We ran r²SCAN on an O atom (bonded to 1 Ga and 2 Zn; 3.06 Å from the defect) at an O vacancy holding one H (charge +1; as H on metal; the missing O was bonded to 1 In, 2 Ga and 1 Zn; nearest metals Ga at 1.8 Å, Zn at 1.9 Å, In at 2.6 Å, Ga at 2.9 Å and Ga at 3.3 Å) in amorphous oxide with a metal composition of In:Ga:Zn = 1:3:6 (remark: such values missed their lab check; a learned potential made the glass; includes a lasting rearrangement of the glass) and found that its quadrupole coupling C_Q of ¹⁷O is 5.04 MHz and its field-gradient asymmetry η is 0.78.